Computed values

According to r²SCAN, orthorhombic Ba₆Mg₅Zn (Cmmm) has an interband ε2 at 3 eV of 6.9 and an interband ε2 at 5 eV of 2.2. At the r²SCAN level, tetragonal YFe₂Al₂C (P4/mmm) shows an interband ε2 at 0.5 eV of 51, an interband ε2 at 0.75 eV of 39, an interband ε2 at 1 eV of 31, an interband ε2 at 1.25 eV of 24, an interband ε2 at 1.5 eV of 19 and an interband ε2 at 2 eV of 13. According to r²SCAN, tetragonal Co₂VSi (P4/mmm) has an interband ε2 at 0.5 eV of 24, an interband ε2 at 0.75 eV of 29, an interband ε2 at 1 eV of 35, an interband ε2 at 1.25 eV of 31, an interband ε2 at 1.5 eV of 27 and an interband ε2 at 2 eV of 23. According to r²SCAN, Mg4Pt2Au (R-3m) has an interband ε2 at 0.5 eV of 36, an interband ε2 at 0.75 eV of 37, an interband ε2 at 1 eV of 40, an interband ε2 at 1.25 eV of 37, an interband ε2 at 1.5 eV of 32 and an interband ε2 at 2 eV of 16. At the r²SCAN level, Ti2NbIr5 (Pbam) shows an interband ε2 at 0.5 eV of 69, an interband ε2 at 0.75 eV of 58, an interband ε2 at 1 eV of 47, an interband ε2 at 1.25 eV of 47, an interband ε2 at 1.5 eV of 35 and an interband ε2 at 2 eV of 31. According to r²SCAN, cubic CaZn₂In (Fm3̄m) has an interband ε2 at 0.5 eV of 18, an interband ε2 at 0.75 eV of 43, an interband ε2 at 1 eV of 32, an interband ε2 at 1.25 eV of 30, an interband ε2 at 1.5 eV of 43 and an interband ε2 at 2 eV of 17. At the r²SCAN level, orthorhombic CaIrB (Cmce) shows an interband ε2 at 0.5 eV of 57, an interband ε2 at 0.75 eV of 19, an interband ε2 at 1 eV of 21, an interband ε2 at 1.25 eV of 25, an interband ε2 at 1.5 eV of 16 and an interband ε2 at 2 eV of 12. At the r²SCAN level, hexagonal TcRu (P6̄m2) shows an interband ε2 at 3 eV of 35 and an interband ε2 at 5 eV of 12. According to r²SCAN, hexagonal Hf₄AuC₂As (P6̄m2) has an interband ε2 at 3 eV of 12 and an interband ε2 at 5 eV of 9.2. At the r²SCAN level, ZrNb2Mo2 (Cmcm) shows an interband ε2 at 0.5 eV of 103, an interband ε2 at 0.75 eV of 48, an interband ε2 at 1 eV of 36, an interband ε2 at 1.25 eV of 26, an interband ε2 at 1.5 eV of 24 and an interband ε2 at 2 eV of 26. According to r²SCAN, tetragonal CaMg₂Sn₂ (I4/mmm) has an interband ε2 at 0.5 eV of 12, an interband ε2 at 0.75 eV of 9.4, an interband ε2 at 1 eV of 8.5, an interband ε2 at 1.25 eV of 9.0, an interband ε2 at 1.5 eV of 13 and an interband ε2 at 2 eV of 25. According to r²SCAN, tetragonal Sr₂LaAu₂ (P4/mbm) has an interband ε2 at 3 eV of 3.9 and an interband ε2 at 5 eV of 6.3. According to r²SCAN, hexagonal YHf₂Cu₆ (P6/mmm) has an interband ε2 at 0.5 eV of 91, an interband ε2 at 0.75 eV of 62, an interband ε2 at 1 eV of 42, an interband ε2 at 1.25 eV of 39, an interband ε2 at 1.5 eV of 24 and an interband ε2 at 2 eV of 18. At the r²SCAN level, YPt7Si2 (I4/mmm) shows an interband ε2 at 3 eV of 19 and an interband ε2 at 5 eV of 8.7. According to r²SCAN, La3Ni2Ag4 (C2/m) has an interband ε2 at 3 eV of 9.4 and an interband ε2 at 5 eV of 4.6. At the r²SCAN level, orthorhombic Y₃Ir (Pnma) shows an interband ε2 at 3 eV of 13 and an interband ε2 at 5 eV of 6.3.